r2SCAN meta-GGA run on NbWCN (Pmm2), hafnium replacing tungsten (Hf_{W}), 1 in every 8, with -4.5% equibiaxial strain parallel to (010) in the ordered crystal's frame finished: ΔE_sub = -0.75 eV
DFT (PBEsol) run on Al3GaTe4 (I422) finished: theoretical electronic band gap = 0.00 eV
PBE+D3(BJ) run on MoVS2Se2 (P-6m2) finished: formation energy = -0.83 eV/atom
DFT (PBEsol) run on GeSi2 (P-3m1), neutral silicon monovacancy (V_{Si}) (next to 1 Ge and 3 Si), 24-atom simulation cell finished: mean radial shift ⟨Δr⟩ of the defect's first neighbours (negative if inward) = -0.556 Å, largest host-atom relaxation distance = 2.109 Å
DFT-LDA run on ZrAlC2 (P4/mmm) finished: D(E) averaged from about 0.2 eV below to about 0.2 eV above EF = 0.568 states/eV per atom, average Fermi velocity = 4.645 10⁵ m/s
DFT (PBE) run on Mg (magnesium metal) (R-3m), (11-20) surface plane, 9.6 Å thick film finished: D(E) averaged from about 0.2 eV below to about 0.2 eV above EF = 0.516 states/eV per atom
r2SCAN meta-GGA run on Ni2AsBi (P-6m2), (11-20) surface plane, 3.8 Å thick film (remark: doubtful) finished: work function φ = 4.26 eV
PET-OMat-S (machine-learned potential) run on HfWC (P3m1) finished: bulk modulus = 219 GPa